CsCaI3 (cesium calcium iodide) [Cmcm], Se_I defect (5-fold site), 1 out of 18 by BEEF-vdW (remark: doubtful: it includes the strain energy of another functional's geometry) → substitution energy E_sub 2.0 eV
Y2ZrSb3 [I4/mmm], Bi_Sb defect (next to 2 Y and 4 Zr), 1 out of 15 by DFT (r2SCAN) → substitution energy E_sub 0.5 eV